Simulation summary

hydroxylated m-HfO₂(-111) (2.3 terminal OH and 2.3 μ-OH per nm²), band of the O-H stretch of OH bonded to Hf (one mode per cell) at the reacting site before the step O-H* + SiCl4 → O-SiCl3* + HCl, 1.3 nm² supercell / PBEsol (remark: not checked against measurements; rough, from few k-points) / in-plane IR intensity per cell (x + y) 9.9 km/mol
clean Ir(111) surface, band of the Ir-F stretch of F bonded to Ir (one mode per cell) at the reacting site before the step F* + SiF3* → SiF4 (earlier: SiF4 dissociates at its bond to F), 1.0 nm² supercell / PBEsol (remark: not checked against measurements) / out-of-plane IR intensity per cell 15 km/mol
Si(100)-(2×1)-H phase with all dimers doubly occupied as H–Si–Si–H, band of the Si-H stretch of SiH bonded to three Si (the lower in wavenumber of 2 such; one mode per cell) at the reacting site after the step Si-H* + Hf(NEt2)4 → Si-Hf(NEt2)3* + HNEt2, 1.2 nm² supercell / PBEsol (remark: not checked against measurements; the product may have lower forms; rough, from few k-points) / in-plane IR intensity per cell (x + y) 30 km/mol
(101) surface of α-cristobalite SiO₂ with 4.9 Q³ silanols/nm², band of the rock of CH2 bonded to two C (the 4th highest in wavenumber of 5 such; one mode per cell) at the reacting site after the step O-H* + Ir(EtCp)(cod) → O-Ir(cod)* + EtCpH (cod = 1,5-cyclooctadiene), 1.6 nm² supercell / PBEsol (remark: not checked against measurements; another conformer than in r2SCAN+rVV10; the product may have lower forms) / out-of-plane IR intensity per cell 0.0 km/mol